Calculated properties

r²SCAN+rVV10 gives a Hf atom (bonded to 4 F, and to F of the surface) of intact adsorbed HfF4 on (0001) face of beta-Si3N4 with surface densities of 6.0 nm⁻² F and 6.0 nm⁻² NH (coverage 0.67 per nm²) a minimum Hf–F bond length of 1.88 angstrom, a Hf-F bond length (max) of 1.91 angstrom, a Hf–F(surf) bond length of 2.31 angstrom and a perpendicular height above the outermost heavy atom of the adsorbate-free substrate of 2.2 angstrom.